Computed values

When MoCoAl10 [R-3] ((0001) biaxial strain, ε = +0.8%) is calculated with EAM (force field) (remark: doubtful: it relaxed to a cell whose proportions differ from the given one's by over 8%), the energy relative to the unstrained cell is 0.950 meV/atom and the mean in-plane stress, positive in tension is 1.132 GPa. When willemite-II Si3N4 [I-43d] (-1.5% biaxial strain in the (111) plane) is calculated with BLYP, the energy relative to the unstrained cell is 8.153 meV/atom and the mean in-plane stress, positive in tension is -8.800 GPa. When B1 ZnO (-3% (110) biaxial strain, out-of-plane dimension fixed) is calculated with rigid-ion Morse (force field), the energy relative to the unstrained cell is 26.04 meV/atom and the mean in-plane stress, positive in tension is -16.70 GPa. We ran DFT (PBE) on hexagonal BaTiO3 [P63/mmc] (+4.5% [0001]/[1-100] shear strain) and found that its energy relative to the unstrained cell is 4.881 meV/atom and its shear stress is 2.617 GPa. We ran DFT (PBE) on ordered LiCl0.75Br0.25 [C2/m] (+2.4% (010) biaxial strain, out-of-plane dimension fixed) and found that its energy relative to the unstrained cell is 4.873 meV/atom and its mean in-plane stress, positive in tension is 1.682 GPa. We ran PET-OMat-S (machine-learned potential) on TaSiC2 [P3m1] ((0001) biaxial strain, ε = +3%) and found that its energy relative to the unstrained cell is 24.69 meV/atom and its mean in-plane stress, positive in tension is 9.927 GPa. When ordered Mg0.5Zn0.5O [R-3m] ((0001) biaxial strain, ε = -4.5%) is calculated with r2SCAN meta-GGA, the energy relative to the unstrained cell is 51.56 meV/atom and the mean in-plane stress, positive in tension is -20.43 GPa. When ordered KTa0.5Nb0.5O3 [Pm] ((001) biaxial strain, ε = -0.75%) is calculated with r2SCAN meta-GGA, the energy relative to the unstrained cell is 1.232 meV/atom and the mean in-plane stress, positive in tension is -2.205 GPa. When Ti2C [Fd-3m] ((110) biaxial strain, ε = -0.8%) is calculated with PET-MAD-S 1.6 (machine-learned potential), the energy relative to the unstrained cell is 1.631 meV/atom and the mean in-plane stress, positive in tension is -2.494 GPa. When HgBa2CuO4 [P4/mmm] (+1.5% uniaxial strain along [100]) is calculated with MACE-MPA-0 (machine-learned potential), the energy relative to the unstrained cell is 1.343 meV/atom and the uniaxial stress, positive in tension is 1.498 GPa. We ran Stillinger-Weber (force field) on ordered Cd0.5Zn0.5S [P3m1] (-1% [0001] uniaxial strain) and found that its energy relative to the unstrained cell is 0.780 meV/atom and its uniaxial stress, positive in tension is -1.116 GPa. When SnSi5Ge6 [Cm] (-2.4% [100] uniaxial strain) is calculated with DFT (PBE), the energy relative to the unstrained cell is 6.043 meV/atom and the uniaxial stress, positive in tension is -3.417 GPa. When Pb7S6Se [C2/m] (-1% [001] uniaxial strain) is calculated with DFT (PBE), the energy relative to the unstrained cell is 0.463 meV/atom and the uniaxial stress, positive in tension is -0.510 GPa. We ran DFT (PBEsol) on Ga3AsSb2 [Imm2] (+0.5% uniaxial strain along [010]) and found that its energy relative to the unstrained cell is 0.171 meV/atom and its uniaxial stress, positive in tension is 0.436 GPa. We ran PET-OMat-S (machine-learned potential) on ordered Ga0.75Al0.25N [R-3m] ((0001) biaxial strain, ε = +1.5%) and found that its energy relative to the unstrained cell is 7.082 meV/atom and its mean in-plane stress, positive in tension is 7.846 GPa. We ran PET-MAD-S 1.6+D3(BJ) (machine-learned potential) on Li2HOI [Pnma] (+1.8% [100]/[010] shear strain) (remark: doubtful: it relaxed to a cell whose proportions differ from the given one's by over 8%) and found that its energy relative to the unstrained cell is 0.008 meV/atom and its shear stress is 0.021 GPa. We ran PET-OMat-S (machine-learned potential) on NiAl [R-3m] (+1.6% (0001) biaxial strain, out-of-plane dimension fixed) and found that its energy relative to the unstrained cell is 5.581 meV/atom and its mean in-plane stress, positive in tension is 4.309 GPa. When TiO2(B) [C2/m] (+1.6% biaxial strain in the (001) plane, other dimensions held) is calculated with DFT (PBE), the energy relative to the unstrained cell is 7.799 meV/atom and the mean in-plane stress, positive in tension is 6.347 GPa. When CoNiSi4 [C2/m] ((010) biaxial strain, ε = -1.5%) is calculated with PET-OMAD-S (machine-learned potential), the energy relative to the unstrained cell is 5.894 meV/atom and the mean in-plane stress, positive in tension is -5.006 GPa. When HfRe2 [P63/mmc] (-0.75% biaxial strain in the (0001) plane) is calculated with SevenNet-l3i5 (machine-learned potential), the energy relative to the unstrained cell is 0.998 meV/atom and the mean in-plane stress, positive in tension is -1.294 GPa. When CrTi2VC4 [C2/m] ((100) biaxial strain, ε = +0.8%) is calculated with GFN1-xTB (tight binding), the energy relative to the unstrained cell is 2.082 meV/atom and the mean in-plane stress, positive in tension is 3.209 GPa. We ran CHGNet 0.3.0 (machine-learned potential) on L12 Fe3Pt [Pm-3m] ((001) biaxial strain, ε = +2%) and found that its energy relative to the unstrained cell is 0.635 meV/atom and its mean in-plane stress, positive in tension is 0.261 GPa. When marcasite-type OsP2 [Pnnm] (-2% uniaxial strain along [100]) is calculated with MACE-MPA-0 (machine-learned potential), the energy relative to the unstrained cell is 5.361 meV/atom and the uniaxial stress, positive in tension is -5.754 GPa. When Ba2SnTiO6 [Fm-3m] ((001) biaxial strain, ε = -2%) is calculated with DFT (PBE), the energy relative to the unstrained cell is 11.07 meV/atom and the mean in-plane stress, positive in tension is -6.454 GPa.